Computed values

## c-Si, Sn(Si)-Au(Si) pair, charge +1, spin 1, about C3v symmetry, nucleus: Si with 3 Si at 2.34 to 2.36 Å and 1 Au at 2.42 Å, 2.42 Å from the atom with the most spin, mean of 3 alike
HSE06 results
remark: the ground state is unsure
spin density integrated over the atom's Voronoi cell: 0.252 electrons
s-orbital spin population in the atom's PAW sphere: 0.009 electrons
p-orbital spin population in the atom's PAW sphere: 0.095 electrons
d-projected spin magnetization within the atom's PAW sphere: 0.004 electrons